DFT results

Q: What does DFT (PBEsol) give for MgInBr3 in #62?
A: The calculated widest gap near the Fermi level is 1.674 eV and the calculated gap between filled and empty levels is 1.674 eV.

Task: estimate the DD-r2SCANH result for vanadium at the Ge position in hexagonal GeO2 (1 in every 9 substituted).
Answer: calculated widest gap near the Fermi level 5.435 eV, calculated gap between filled and empty levels 5.435 eV, net spin moment of the cell 1 μB and largest spin moment on one atom 0.820 μB
Experimentally, undoped GeO2 (hexagonal, quartz type, P3121) has a band gap of 6.6 eV.